Calculated properties

At the HSE06 on r²SCAN geometries level, an O atom (bonded to 2 In and 1 Ga; 2.37 Å from the defect) at an O vacancy (charge +2; the missing O was bonded to 4 In; nearest metals In at 1.8 Å, In at 2.3 Å, In at 2.5 Å, In at 2.8 Å and Ga at 3.5 Å) in In-Ga-O in the amorphous phase (In:Ga at. ratio 2:1) (remark: such values missed their lab check; a learned potential made the glass; includes a lasting rearrangement of the glass) shows a C_Q(¹⁷O) of -5.35 MHz.
According to rev-vdW-DF2//r²SCAN+rVV10, the reaction Ba* + 2 F* + 2 HNMe2(g) → Ba vacancy + Ba(NMe2)2(g) + 2 HF(g) at a top Ba atom (originally bonded to 7 F) on BaF2(111) slab (cell area 1.48 nm²) (remark: r2SCAN+rVV10 missed its lab check on which materials etch) has an energy of the overall reaction per atom removed of 8.81 eV.
According to ωB97M-V/SMD//B3LYP-D4, the second transition state in the aqueous cleavage of the Hf-O bond of Hf(OH)3-OTi(OH)3 (a cluster model of doped or mixed HfO2) by H2O2 (keeping its O-O bond) (3 further explicit waters, etchant at 1 mol/L, a path on which the metal first binds the new group; at this point: H transfer) has a WBI(Hf–O_leaving) of 0.74, a net atomic charge of the hafnium centre from intrinsic atomic orbitals of 1.71 e and a charge of the departing O atom in the intrinsic atomic orbital basis of -0.72 e.
According to DFT (r2SCAN), Nb on Zr's site next to Si on Zr's site in monoclinic ZrO2 (P21/c) (charge +1) has a QTAIM charge of a single Zr atom 2.9 Å away from the defect centre of 2.68 e, a QTAIM charge of a single O atom 3.1 Å away from the defect centre of -1.25 e, a QTAIM charge of a single O atom 3.3 Å away from the defect centre of -1.30 e, a QTAIM charge of a single O atom 3.6 Å away from the defect centre of -1.48 e, a QTAIM charge of a single O atom 3.7 Å away from the defect centre of -1.27 e and a QTAIM charge of a single O atom 3.8 Å away from the defect centre of -1.25 e.